First-principles data

K3LuBrCl5 (space group P1, no. 1) | hybrid DFT (HSE06) | lowest q = 0 optical phonon frequency ν_opt (minus sign if imaginary): 37.83 1/cm
V2MoCo9 (space group P-3m1, no. 164) | RPA@PBEsol (remark: doubtful: it includes the strain energy of another functional's geometry) | formation energy from the elements: 0.0 eV per atom
Mg2GeO4 (space group I-42m) | AM05 | modulus of rigidity (Hill average): 26.48 GPa | Hill Young's modulus E_H: 70.71 GPa | C11: 111.6 GPa | C12: 65.74 GPa | C13: 62.20 GPa; vs measured: Mg2GeO4 (spinel, Fd-3m): shear modulus = 110 GPa (single crystal, 298 K)
BaCa2F6 (space group Immm, no. 71) | DFT (r2SCAN) | calculated energy band gap: 7.5 eV
Ba (space group Im-3m) | DFT (r2SCAN) | density of states within about 0.2 eV of the Fermi energy: 1.260 states/eV per atom | average band velocity magnitude at E_F: 3.891 10⁵ m/s | polarization-averaged intraband plasma energy: 2.884 eV | orientation-averaged ρλ product: 25.77 10⁻¹⁶ Ω m²
Pd4S3O (space group I-42m, no. 121) | DFT (r2SCAN) | volume per atom: 17 Å³/atom
Mg2GeSiN4 (space group I-4) | r²SCAN+D3(BJ)-ATM | static dielectric constant ε_0: 8
TlSbTeO6 (space group P312, no. 149), -2% (0001) biaxial strain | hybrid DFT (HSE06) | calculated energy band gap: 3.3 eV
Ca2RhCuN (space group P4/mmm, no. 123) | DFT (PBEsol) | bulk elastic modulus: 84 GPa
LaPtSi (space group I41md) | DFT (PBEsol) | lowest q = 0 optical phonon frequency ν_opt (minus sign if imaginary): 66.91 1/cm
CaY2O4 (space group Fd-3m) | hybrid DFT (HSE06) (remark: doubtful: it includes the strain energy of another functional's geometry) | formation energy from the elements: -3.5 eV per atom
manganese monoboride (space group Cmcm, no. 63) | hybrid DFT (HSE06) (remark: doubtful; without LO-TO splitting) | top zone-centre optical mode: 800 1/cm